First-principles data

formula; case; method; remark; mean S-W ICOHP (added S bonded to 3 W) [eV]; mean S-W bond order ICOBI (added S bonded to 3 W)
W(110) slab, initially bare, with S surface coverage of 7.1 atoms per square nanometre; 0.85 nm^2 surface supercell; r2SCAN+rVV10; from a provisional projection; -3.40; 0.55